First-principles data

NH2-covered α-cristobalite SiO2(101) (4.9 groups per 100 Å²), reaction N-H* + HfCl4 → N-HfCl3* + HCl (first ligand exchange), 1.63 nm² cell by ωB97M-V//r2SCAN+rVV10 (remark: r2SCAN+rVV10 missed its lab check on barriers; the surface is metastable, as it has a lower form) → E_a (relative to the adsorbed state) 1.32 eV, TS energy vs. separated reactants -0.52 eV, reverse barrier from the adsorbed products 0.19 eV, E_a,overall incl. desorption (largest energy increase from any state to a later one) 1.41 eV